First-principles data

clean (010) face of orthorhombic NiSi (Pnma, shortest axis b), surface Si atom (bonded to 4 Ni, and to S of the adsorbate; level with the adsorbate-free surface's top heavy atom) beside reacted BuSH (split into C4H9S (on Si) and H (on Si)), surface coverage 0.89 nm⁻² | RPBE ΔSCF on r2SCAN+rVV10 geometries (remark: its lab check passed, but had no case like this; the thin slab distorts; the surface is metastable, as it has a lower form; other products may be lower) | binding energy of the Si 2p3/2 photoemission line (zero at the Fermi level, calibrated using one measured line) 99.54 eV | binding energy offset of the silicon 2p3/2 photoemission peak from the substrate's own peak -0.14 eV
Si(110) with a full monolayer of H, one bound to each top Si atom, surface Si atom (bonded to 2 H and 2 Si; 0.2 Å above the adsorbate-free surface's top heavy atom) beside reacted ClF3 (split into Cl (on Si) and 3 × F (on Si)), surface coverage 0.80 nm⁻² | PBEsol ΔSCF on r2SCAN+rVV10 geometries (remark: other products may be lower) | Si 2p3/2 BE (vs. E_vac of the adsorbate-free surface, one-point calibration to experiment) 104.18 eV | binding energy offset of the silicon 2p3/2 photoemission peak from the substrate's own peak 0.16 eV
bare CoSi2(111), ending in a Si-Co-Si trilayer, surface Si atom (bonded to 3 Co and 2 Si, and to Cl of the adsorbate; 0.1 Å below the adsorbate-free surface's top heavy atom; one of 2 alike) beside intact adsorbed WOCl4, coverage 0.91 per nm² | RPBE ΔSCF on r2SCAN+rVV10 geometries (remark: its lab check passed, but had no case like this; partly dissociated, with a bond stretched by over 18%; at best metastable, as a reacted form is lower) | binding energy of the Si 2p3/2 photoemission line (zero at the Fermi level, calibrated using one measured line) 99.45 eV | binding energy offset of the silicon 2p3/2 photoemission peak from the substrate's own peak -0.04 eV
amorphous HfO2 with a surface OH density of 6.7 nm⁻², Si atom (bonded to 3 H and Cl, and to O of the surface) of intact adsorbed SiH3Cl, surface coverage 0.84 nm⁻² | HSE06 ΔSCF on r2SCAN+rVV10 geometries (remark: its lab check passed, but had no case like this; one small patch, and a learned potential made the glass; at best metastable, as a reacted form is lower) | Si 2p3/2 BE (vs. E_vac of the adsorbate-free surface, one-point calibration to experiment) 105.79 eV
hydroxyl-covered wurtzite-type ZnO(0001) bearing 5.6 bridge-bonded OH groups per square nanometer, Si atom (in SiH3; bonded to 3 H, and to O of the surface) of reacted SiH4 (split into SiH3 (on O) and H (on Zn)), surface coverage 0.92 nm⁻² | r2SCAN ΔSCF on r2SCAN+rVV10 geometries (remark: its lab check passed, but had no case like this; the slab has an unscreened polarization field; the slab's own field lowers the top's lines by roughly 0.2 eV against the substrate's; other products may be lower) | Si 2p3/2 BE (vs. E_vac of the adsorbate-free surface, one-point calibration to experiment) 103.88 eV
hydroxylated anatase TiO2(001), with 4.7 terminal OH per nm², Si atom (in C4H13N2Si; bonded to H and 2 N, and to O of the surface) of the adsorbed product of the step O-H* + SiH(NMe2)3 → O-SiH(NMe2)2* + HNMe2, coverage 0.78 per nm² | HSE06 ΔSCF on r2SCAN+rVV10 geometries (remark: its lab check passed, but had no case like this; the real surface's full reconstruction is left out; the product may have lower forms) | Si 2p3/2 BE (vs. E_vac of the adsorbate-free surface, one-point calibration to experiment) 106.89 eV
amorphous Si3N4 terminated with 4.3 F and 4.3 NH per nm², surface Si atom (bonded to 4 N, and to N of the adsorbate; 1.5 Å below the adsorbate-free surface's top heavy atom) beside intact adsorbed NH3, surface coverage 0.86 nm⁻² | r2SCAN ΔSCF on r2SCAN+rVV10 geometries (remark: its lab check passed, but had no case like this; one small patch, and a learned potential made the glass; the surface is metastable, as it has a lower form) | Si 2p3/2 BE (vs. E_vac of the adsorbate-free surface, one-point calibration to experiment) 107.16 eV | binding energy offset of the silicon 2p3/2 photoemission peak from the substrate's own peak 0.15 eV | ΔBE_initial(Si 2p3/2) vs. substrate peak 0.09 eV | core-hole screening contribution to the Si 2p3/2 BE shift relative to the substrate signal 0.06 eV
Si0.5Ge0.5(100), with OH on each dimer's Si and H on its Ge, on alternate sides of the row, surface Si atom (bonded to 2 Si and Ge, and to O of the adsorbate; 2.8 Å below the adsorbate-free surface's top heavy atom) beside adsorbed atomic O, coverage 0.82 per nm² | PBEsol ΔSCF on r2SCAN+rVV10 geometries (remark: one random arrangement of the alloy; a bond of the surface opens) | Si 2p3/2 BE (vs. E_vac of the adsorbate-free surface, one-point calibration to experiment) 104.53 eV | binding energy offset of the silicon 2p3/2 photoemission peak from the substrate's own peak 0.76 eV